Calculated properties

- InCoFe [#107]: WC formation energy from the elements 0.11 eV per atom
- ZnPt2Sc [#123]: sX-LDA D(E) averaged from about 0.2 eV below to about 0.2 eV above E_F 0.222 states/eV per atom
- Al2Co5V [#166]: PBEsol+DMFT largest long-lived d-shell local moment in the paramagnetic state 1.565 Bohr magnetons, instantaneous d-shell moment (maximum over sites) 1.843 Bohr magnetons, quasiparticle mass renormalisation 3.625
- Pb2CuLiCl6 [#146]: HSE06 energy at which optical absorption first reaches 10 per micrometre 4.100 eV, reflectivity R(λ = 589 nm) 12.14 %, real part of the complex refractive index at 589 nm 2.070, extinction coefficient at 589 nm 0.000, real part of the complex refractive index at 193 nm 2.460, extinction coefficient at 193 nm 0.910